Within r2SCAN, a palladium-on-vanadium substitution in zircon-type lanthanum orthovanadate (1 out of 6) is found to have a substitutional energy of 11.36 eV. Neutral antisite gallium on the europium sublattice in EuGa$_{4}$ in I4/mmm, #139 (supercell size: 25 atoms) was studied in r2SCAN, where its spin polarization around the Fermi energy equals 65.22 %, its total spin magnetic moment of the cell equals 27.57 Bohr magnetons and its largest single-site spin moment (m$_{max}$) equals 6.886 Bohr magnetons. Within r2SCAN, a magnesium-on-nickel substitution in Ni$_{2}$In$_{3}$ in P-3m1, #164 (1 out of 12) is found to have a unit-cell parameter a of 4.412 Å, a c-axis lattice parameter of 5.351 Å, an average distance from the impurity site to the 11 nearest atoms of 2.842 Å and a per-atom volume change ΔV/V$_{0}$ of 2.554 %. Within r²SCAN+D3(BJ)-ATM, the (001) face of Ti$_{6}$C$_{2}$O in P4$_{2}$/mnm, #136 (slab thickness = 9.2 Å) is found to have a work function of 3.15 eV. A nickel-on-zinc substitution in VZn$_{3}$Ga$_{3}$ in R-3m, #166 (1 out of 12) was studied in r2SCAN, where its unit-cell parameter a equals 5.262 Å, its c-axis lattice parameter equals 13.51 Å, its average distance from the impurity site to the 10 nearest atoms equals 2.595 Å and its per-atom volume change ΔV/V$_{0}$ equals -0.722 %. The (010) face of BaSrMgAs$_{2}$ in Cmc2$_{1}$, #36 (slab thickness = 17.3 Å) was studied in r2SCAN, where its surface energy σ equals 0.71 J/m2. Within PBEsol+DMFT, LaNiO3 in R-3c is found to have a largest screened d-shell local moment in the paramagnetic phase of 0.546 Bohr magnetons and a maximum instantaneous local moment of a d shell of 1.343 Bohr magnetons. Within LDA, ordered Fe₃Al₀.₅Ga₀.₅Si₂ in P6/mmm, hexagonal is found to have a ΔH$_{f}$ of -0.44 eV per atom. A free-standing 2D crystal of InTe (indium(II) telluride) in R-3m, #166 (1 monolayer) was studied in HSEsol, where its IP equals 5.85 eV. Pb$_{2}$SnS$_{2}$Se in P-3m1, #164 was studied in PBEsol, where its compression modulus equals 58 GPa. Within PET-OMat-S (machine-learned potential), a gallium-on-germanium substitution in LaMnGe in P4/nmm, #129 (1 out of 8) (remark: doubtful: it relaxed to a cell whose proportions differ from the given one's by over 8%) is found to have a substitutional energy of 0.68 eV. A neutral indium vacancy (site 1 of 2) in ScInGaN$_{3}$ in C2, #5 (supercell size: 36 atoms) was studied in HISS, where its calculated widest band gap in the vicinity of the Fermi level equals 1.934 eV, its calculated energy separation between the highest filled and lowest empty states equals 0.000 eV, its total spin magnetic moment of the cell equals 3 Bohr magnetons and its largest single-site spin moment (m$_{max}$) equals 0.663 Bohr magnetons. Within SCAN, a free-standing 2D crystal of Pb$_{3}$CdSSe$_{3}$ in Imm2, #44 (2 ML) (remark: doubtful) is found to have a CBM depth below vacuum of 3.67 eV. BaSrNH in Cm, #8 was studied in optB88-vdW (remark: doubtful: it includes the strain energy of another functional's geometry), where its mixing energy relative to Ba$_{2}$NH and Sr$_{2}$NH in the P-3m1 structure equals 6.248 meV per atom. A neutral cobalt vacancy (site 1 of 2) in FeCoNiB$_{3}$ in Pm, #6 (supercell size: 48 atoms) was studied in PBEsol+DMFT, where its largest screened d-shell local moment in the paramagnetic phase equals 0.552 Bohr magnetons and its maximum instantaneous local moment of a d shell equals 1.776 Bohr magnetons. Within mBEEF, the (110) surface of Cr3Si4 in I4/mmm (6.4 Å film) is found to have a work function of 4.53 eV.